First-principles data

[r2SCAN meta-GGA] aluminium (Al) (Fm3̄m), under uniaxial tension along [100], all other stress components relaxed (remark: past the first instability in r2SCAN): lowest phonon frequency (over a small supercell's wavevectors without the translations, negative if imaginary, at 20% tensile strain) = -1.50 THz, lowest phonon frequency (over a small supercell's wavevectors without the translations, negative if imaginary, at 22.5% tensile strain) = -2.02 THz, lowest phonon frequency (over a small supercell's wavevectors without the translations, negative if imaginary, at 25% tensile strain) = -2.44 THz
[r2SCAN meta-GGA] tantalum metal (Ta) (Im3̄m), sheared along [11̄1] on (110), cell otherwise free to relax (remark: the structure may change to another form before the highest stress): lowest phonon frequency (over a small supercell's wavevectors without the translations, negative if imaginary, at 21% shear strain) = 0.71 THz
[r2SCAN meta-GGA] metallic rhodium (Rh) (Fm3̄m), uniaxial tension along [111] superimposed on a constant hydrostatic pressure of 8 GPa, other stress components relaxed, stress and strain relative to the hydrostatic state (remark: run without spin, though a magnetic state lies lower at the highest stress): lowest phonon frequency (over a small supercell's wavevectors without the translations, negative if imaginary, at 5% tensile strain) = 2.96 THz, lowest phonon frequency (over a small supercell's wavevectors without the translations, negative if imaginary, at 7.5% tensile strain) = 1.73 THz
[r2SCAN meta-GGA] titanium disilicide (TiSi₂) (Fddd), C54 crystal, b axis shortest and c longest, stretched parallel to [001], all but the axial stress relaxed: lowest phonon frequency (over a small supercell's wavevectors without the translations, negative if imaginary, at 5% tensile strain) = 3.74 THz, lowest phonon frequency (over a small supercell's wavevectors without the translations, negative if imaginary, at 7.5% tensile strain) = 3.21 THz